- ordered Sn0.5Si0.5O2(100) surface (space group Pmn21), film thickness 5.9 Å: GGA-PBEsol CBM depth below vacuum 6.15 eV
- Au2SO4 (space group Fddd), sheet, 2 layers: r2SCAN+D3(BJ) CBM depth below vacuum 4.14 eV
- wurtzite ZnSe (space group P63mc), (10-10) surface, 13.8 Å film: HSE06@PBE CBM depth below vacuum 3.67 eV [measured: ZnSe (cubic, F-43m): electron affinity = 4.09 eV]
- InAl2P3, (010) thin film, t_film ≈ 12 Å, surface ∥ parent {110}_cubic, outermost P → N: PBE+D3(BJ) CBM depth below vacuum 4.27 eV
- indium(I) bromide(010) surface (space group Cmcm), film thickness 6.0 Å: GGA-PBEsol CBM depth below vacuum 2.68 eV
- scheelite lutetium orthovanadate(001) surface, film thickness 8.2 Å: r²SCAN CBM depth below vacuum 4.85 eV
- PbGe3Se4, nanosheet: GGA-PBE (remark: doubtful) CBM depth below vacuum 3.62 eV
- CdGa4As4S(11-20) surface (space group R3m), film thickness 4.0 Å: r²SCAN CBM depth below vacuum 3.51 eV